First-principles data

- reaction in which OH⁻ cleaves the Ti–N bond of Ti(OH)3-NHTi(OH)3, a model fragment of an oxidised titanium nitride surface, in an aqueous medium, 3 more waters included explicitly, 1 mol dm⁻³ etchant, proceeds by hydrolysis: ωB97M-V/SMD//B3LYP-D4 (remark: this method missed its lab check; includes the metal's uptake of water; the metal may hold too few waters; forms with a further bridge, which can be much lower, were left out) Gibbs free energy change from the separated reactants to the product complex at 25 °C -116.6 kJ mol⁻¹
- AlN, Tc_Al, charge -1, spin 5/2, about C3v symmetry, nucleus: Al with 4 N at 1.85 to 1.90 Å, 3.07 Å from the atom with the most spin, mean of 3 alike: DFT-HSE06 (remark: the isotropic part lacks core polarization) ²⁷Al Fermi contact coupling A_iso 2.38 MHz, ²⁷Al anisotropic hyperfine constant b (A∥ = a + 2b) 0.45 MHz
- amorphous In-Zn oxide (In:Zn = 2:1), In atom (bonded to 6 O; to 5 O without the defect; 3.38 Å from the defect) at an O vacancy holding two H (charge +2; as one H on metal and a hydroxyl; the missing O was bonded to 1 In and 2 Zn; nearest metals Zn at 1.7 Å, In at 2.1 Å, Zn at 2.5 Å, In at 3.4 Å and In at 3.5 Å): DFT-r2SCAN (remark: not checked against measurements; a learned potential made the glass; without the cell's charged background, about 0.2 eV higher per unit of positive charge; with the core hole its sign may differ) initial-state In 1s binding energy relative to the average for indium in the defect-free film 0.47 eV, initial-state chemical shift of the In 1s XPS binding energy from the same atom's defect-free value 0.05 eV
- a-InGaZnO (In:Ga:Zn = 1:3:2), Zn atom (bonded to 4 O; 2.78 Å from the defect) at interstitial H (charge +1; as a hydroxyl; nearest metals Zn at 2.3 Å, Ga at 2.3 Å, Zn at 2.8 Å, Ga at 2.9 Å and Ga at 3.0 Å): HSE06 on r²SCAN geometries (remark: such values missed their lab check; a learned potential made the glass; includes a lasting rearrangement of the glass) C_Q(⁶⁷Zn) 33.1 MHz
- amorphous oxide of Ga and Zn in the atomic ratio 1:2, O atom (bonded to 1 Ga and 3 Zn; 3.37 Å from the defect) at interstitial H (charge +1; as a hydroxyl; nearest metals Ga at 2.2 Å, Ga at 2.4 Å, Zn at 2.5 Å, Zn at 2.7 Å and Zn at 2.9 Å): HSE06 on r²SCAN geometries (remark: such values missed their lab check; a learned potential made the glass) ¹⁷O NMR quadrupolar coupling parameter C_Q -0.93 MHz
- Si, Mn_i-Ga_Si complex, charge +1, spin 5/2, about C3v symmetry, nucleus: Si with 4 Si at 2.34 to 2.36 Å, 4.86 Å from the atom with the most spin, mean of 3 alike: DD-PBE0 on HSE06 geometries net spin within the atom's Voronoi cell 0.029 electrons
- N on O's site near the interface of amorphous SiO2 on amorphous InGaZnO4 (model 2), 3.5 Å into the amorphous InGaZnO4 from interface 1: HISS (remark: one site in one model; one charge is only metastable; the defect moves or rebonds away from this site; includes a wider rearrangement of the stack; an unsure charge correction; the same calculation in HSE06 missed its lab check) Fermi level above the amorphous InGaZnO4 VBM at which charge states +6 and +5 have equal formation energy -1.29 eV
- amorphous InGaZnO4 with 6.9 OH/nm², band of the bend of OH bonded to Ga and In (mixed with the Si-O stretch of O bonded to Ga and Si; one mode per cell) at the reacting site after the step O-H* + O-SiH3* → (O)2SiH2* + H2 (earlier: SiH3(NiPr2) binds at O-H and loses NiPr2 as HNiPr2), cell area 1.2 nm²: r²SCAN+rVV10 (remark: not checked against measurements; one small patch, and a learned potential made the glass; the product may have lower forms) IR intensity per cell from the dynamic dipole normal to the surface 13 km/mol
- 4H-SiC (P63mc), Al on Si's site next to a vacancy of C, on the hexagonal site of C and the quasi-cubic site of Si, net spin 1 μB at charge 0 and 0 μB at charge -1: HSE06 + one-dimensional multiphonon theory (remark: the spin is unsure; such values missed their lab check badly, and real capture can be far faster) σn (direct multiphonon, 300 K, q = 0) 1.7e-14 cm², σn (direct multiphonon, 150 K, q = 0) 2e-14 cm², σn (direct multiphonon, 450 K, q = 0) 1.7e-14 cm², nonradiative electron capture coefficient at 300 K, direct multiphonon emission, for a center initially in charge state 0 3.3e-07 cm³/s, local Arrhenius activation energy of the electron-capture cross-section σn at about 300 K, trap charge 0 before capture 0.00 eV
- dissociation of adsorbed SiH2I2 into SiHI2* and H* on Si-terminated WSi2(112) (tetragonal phase) bearing 9.6 CO per nm², surface cell area 1.24 nm²: harmonic transition-state theory on rev-vdW-DF2 (remark: this method missed its lab check on clean surfaces' barriers; the surface itself rearranges; the layer rearranges into a lower form than its reference; an adsorbed state may be short-lived; the layer has a lower arrangement that the search missed; counts from the reactant's rearranged layer; the search may have missed a lower arrangement of the layer; may include a further rebuilding of the surface; the layer is metastable; only an estimate, as no saddle converged) lg(k_fwd/s⁻¹) at 200 °C -8.7, lg(k_fwd/s⁻¹) at 300 °C -5.0, lg(k_fwd/s⁻¹) at 400 °C -2.4
- reconstructed amorphous SiO2 with F, one impact of a neutral 5 eV Cl atom, at normal incidence, lateral offsets 0.56 Å from F (1.4 Å down from the top) and 0.92 Å from Si (2.3 Å down from the top), surface at 0 K: r²SCAN molecular dynamics (remark: not checked against measurements; one trajectory, not a mean; a learned potential made the glass) number of slab bonds that remain broken 0.00
- unfunctionalized (10-10) face of ZnO in the wurtzite structure, Sn atom (in C6H18N3Sn; bonded to 3 N, and to 2 O of the surface) of the adsorbed product of the step Sn(NMe2)4 → Sn(NMe2)3* + NMe2*, coverage = 0.75/nm2: HSE06 ΔSCF on r²SCAN+rVV10 geometries (remark: its lab check passed, but had no case like this; its calibration, in a metal, may not carry over; the product may have lower forms) BE(Sn 3d5/2) relative to E_vac of the surface prior to adsorption (single-line experimental calibration) 492.32 eV
- amorphous oxide of In and Ga in the atomic ratio 3:1, O atom (bonded to 2 In and 2 Ga; 3.74 Å from the defect) at interstitial H (charge -1; as a hydroxyl; nearest metals In at 2.4 Å, Ga at 2.6 Å, In at 2.6 Å, In at 2.7 Å and In at 2.8 Å): HSE06 on r²SCAN geometries (remark: such values missed their lab check; a learned potential made the glass; it may ionize in a larger cell; metals trap two of the electrons, and in HSE06 such forms are almost never as stable as charge +1) ¹⁷O NMR quadrupolar coupling parameter C_Q -4.21 MHz
- amorphous In-Zn oxide (In:Zn = 5:1), O atom (bonded to 3 In; 3.75 Å from the defect) at interstitial H (charge -1; as H on metal; nearest metals In at 1.8 Å, In at 2.1 Å, In at 2.8 Å, In at 3.1 Å and In at 3.2 Å): HSE06 on r²SCAN geometries (remark: such values missed their lab check; a learned potential made the glass; usually not the lowest form at this charge) ¹⁷O NMR quadrupolar coupling parameter C_Q 5.18 MHz
- water-solvated [Ru(C2H4NO2)2(H2O)2] complex, octahedral, singlet, ligand bound by 2 amine N and 2 carboxyl O; ligand, in any protonation state: glycinate: ωB97M-V/SMD//B3LYP-D4 with 12 explicit outer waters total IAO charge on the outer water molecules -0.11 e
- CH3CH2O adsorbed on the Mo(110) surface with 2.3 preadsorbed Cp ligands per nm², surface cell area 1.75 nm²: rev-vdW-DF2 nearest surface Mo distance from adsorbate O 2.15 Å, C–H bond length in the adsorbate 1.10 Å, d_C–C of the adsorbed species 1.51 Å, C–O bond length in the adsorbate 1.44 Å
- amorphous In-Ga oxide (In:Ga = 1:5), O atom (bonded to 3 Ga; 2.19 Å from the defect) at an O vacancy (charge +2; the missing O was bonded to 3 Ga; nearest metals Ga at 2.0 Å, Ga at 2.0 Å, Ga at 2.3 Å, Ga at 2.8 Å and Ga at 3.0 Å): DFT-r2SCAN (remark: such values missed their lab check; a learned potential made the glass) ¹⁷O NMR quadrupolar coupling parameter C_Q -4.46 MHz, electric-field-gradient (EFG) asymmetry η 0.75
- a single Co adatom on Co(0001) with Sb in a quarter of its top layer: r²SCAN+rVV10 (remark: this method missed its lab check on metal adatoms; the adatom is metastable, as it's lower once it enters or rearranges the surface; the added element's arrangement is assumed) Eb of the adatom relative to the free atom (negative = bound) -3.368 eV
- amorphous HfO2 on monolayer WS2, O atom (bonded to 3 Hf at 2.02 to 2.07 Å; 5.0 Å from the defect's centre; 4.8 Å into the amorphous HfO2 from the other interface) at an O vacancy (charge 0; 4.2 Å into the amorphous HfO2 from the interface) in a stack: HSE06 on HSE06+D3(BJ) geometries (remark: one small model of the interface) ground-state intrinsic atomic orbital charge q_IAO of O -0.74 e
- clean Nb(110), ordered monolayer of the carboxylic acid C9H18O2 (R-COOH → RCOO* + ½ H2, R = octyl), coverage 4.34 molecules nm⁻², 1 per surface cell: r²SCAN+rVV10 on rev-vdW-DF2 geometries (remark: not checked against measurements) surface work function prior to functionalisation 4.68 eV
- a-InGaZnO (In:Ga:Zn = 4:1:1), In atom (bonded to 5 O; 3.37 Å from the defect) at an O vacancy with one H 4.1 Å away (charge -1; as H on metal; the missing O was bonded to 3 In and 1 Ga; the metals nearest to the vacant site are In at 1.6 Å, In at 1.7 Å, In at 2.5 Å, In at 3.3 Å and In at 3.4 Å): LAK on r²SCAN geometries (remark: such values missed their lab check, which had only other elements; a learned potential made the glass; it may ionize in a larger cell; metals trap two of the electrons, and in HSE06 such forms are almost never as stable as charge +1) nuclear quadrupole interaction constant C_Q(¹¹⁵In) 173 MHz
- interstitial O near the interface of Al2O3 on GaN(0001), 0.0 Å into the GaN from interface 2, the N face, (000-1), of GaN against Al2O3, bonded to 3 Ga at charge +2, bonded to 3 Al at charge -2: DFT-HSE06 (remark: one site in one model; a metastable level; includes a wider rearrangement of the stack; the defect moves or rebonds away from this site; its depth differs with its charge; this method missed its lab check) Fermi level above the amorphous Al2O3 VBM at which charge states +1 and 0 have equal formation energy 2.39 eV, CTL (+1/0) depth below the a-Al2O3 CBM 3.04 eV
- zinc-blende BN, C_N-C_B complex, charge +1, spin 1/2, about Cs symmetry, nucleus: C with 1 C at 1.50 Å and 3 N at 1.51 to 1.52 Å, part of the defect, 1.5 Å from the atom with the most spin: r²SCAN on HSE06 geometries (remark: in a test radical the isotropic part was over 25% off the all-electron value) isotropic ¹³C hyperfine coupling constant -14.3 MHz, ¹³C anisotropic hyperfine parameter b (A∥ = a + 2b) 0.49 MHz
- amorphous oxide of Ga and Zn in the atomic ratio 1:5, Zn atom (bonded to 3 O and 1 H; to 4 O without the defect; 1.66 Å from the defect) at an O vacancy holding one H (charge -1; as H on metal; the missing O was bonded to 5 Zn; nearest metals Zn at 2.0 Å, Zn at 2.0 Å, Zn at 2.2 Å, Zn at 2.4 Å and Zn at 2.5 Å): DFT-r2SCAN (remark: not checked against measurements; a learned potential made the glass; it may ionize in a larger cell; metals trap two of the electrons, and in HSE06 such forms are almost never as stable as charge +1; without the cell's charged background, about 0.2 eV higher per unit of positive charge; with the core hole its sign may differ) initial-state Zn 1s binding energy relative to the average for zinc in the defect-free film 0.40 eV, initial-state chemical shift of the Zn 1s XPS binding energy from the same atom's defect-free value -0.13 eV
- a free-standing (111) film of 10 cation layers cut from polar orthorhombic (Pca21) HfO2, polar axis c, with 1 × (OH⁻ added on the positive face and H⁺ added on the negative face) per 45 Å² cell: r²SCAN+rVV10 (remark: not checked against measurements) γ_surf (mean of both faces, relative to the crystal and free H2O at 0 K) 1.28 J m⁻², energy with respect to the bulk monoclinic (P21/c) phase and isolated H2O at 0 K 224.9 meV per cation, ΔE_bulk of the parent phase relative to the m-phase (P21/c) 44.8 meV per cation, reaction energy relative to the bare film per pair of charges added to the surfaces, with uptake of H2O (negative if favorable) -3.778 eV
- RhSi (No. 62), antimony diffusion via vacancies, replacing silicon, paired with a silicon vacancy, b the shortest and c the longest axis: RPBE on r²SCAN geometries (remark: not checked against measurements; activation energies built on it missed their lab check) migration energy along [010] 1.43 eV, upper limit on the migration energy for diffusion in all three dimensions 2.70 eV, highest transition-state energy among the impurity hops, referenced to the ground-state impurity–vacancy complex 1.43 eV
- CHCHCCHC on the Mo/Si-terminated (110) surface of tetragonal MoSi2: optB88-vdW//rev-vdW-DF2 (remark: the same calculation in rev-vdW-DF2 missed its lab check) energy of formation from CH4(g) and H2(g) 5.38 eV
- the reaction RuCl4(g) + 2 [Al(CH3)2Cl]2(g) → Ru(s) + 4 Al(CH3)Cl2(g) + 4 CH3(g): r²SCAN+rVV10//rev-vdW-DF2 (remark: this method missed its lab check, putting depositions too far uphill) ΔEel for the reaction 3.31 eV, ΔG_rxn (200 °C, each gas at 1 bar) -0.85 eV, ΔG_rxn (300 °C, each gas at 1 bar) -1.61 eV, ΔG_rxn (400 °C, each gas at 1 bar) -2.36 eV
- amorphous oxide of In and Zn in the atomic ratio 1:5, hydroxyl's O at interstitial H (charge -1; with two electrons trapped on metals): LAK ΔSCF on r²SCAN geometries (remark: a learned potential made the glass; most sites may ionize in a larger cell; some sites include a lasting rearrangement of the glass; most sites are probably less stable than at charge +1) 1σ width of the O 1s core-level shift (CLS) distribution for 24 sites 0.51 eV
- Si substituting for Hf near the a-HfO2/a-In3GaZn2O8 interface, distance to interface 1 = 2.5 Å, in a-HfO2, O coordination number 8: HISS (remark: one site in one model; involves a charge at which the stack's own anions bond to each other; not converged with the cell's size; the same calculation in HSE06 missed its lab check) Fermi level above the amorphous In3GaZn2O8 VBM at which charge states +4 and +2 have equal formation energy 0.68 eV, Fermi level above the amorphous In3GaZn2O8 VBM at which charge states +2 and 0 have equal formation energy 1.52 eV
- diamond (C), Ag_C, charge -2, spin 1/2, about Cs symmetry, nucleus: C with 4 C at 1.49 to 1.56 Å, 1.49 Å from the atom with the most spin, mean of 3 alike: DD-PBE0 on HSE06 geometries isotropic ¹³C hyperfine coupling constant -16.9 MHz, ¹³C anisotropic hyperfine parameter b (A∥ = a + 2b) -0.57 MHz, net spin within the atom's Voronoi cell -0.002 electrons
- reaction HCOOH* → HCO* + OH* on Rh(111) precovered with 1.3 hfac per nm², 1.57 nm² cell, hfac: hexafluoroacetylacetonate: r²SCAN+rVV10//rev-vdW-DF2 (remark: the same calculation in rev-vdW-DF2 missed its lab check on clean surfaces' barriers; the barrier may be too high, as the path starts above the reactants' lowest state; the slab's lower magnetic state isn't used) activation energy from the adsorbed reactant 0.54 eV, reverse Ea relative to isolated adsorbed products 0.73 eV